BF$_3$ adsorbed on the Mo(321) surface was studied in optB88-vdW//rev-vdW-DF2 (remark: the same calculation in rev-vdW-DF2 missed its lab check on binding energies), where its adsorption free energy in the harmonic approximation at 200 °C and 10 Pa equals 0.39 eV, its adsorption free energy in the harmonic approximation at 300 °C and 10 Pa equals 0.62 eV and its adsorption free energy in the harmonic approximation at 400 °C and 10 Pa equals 0.86 eV.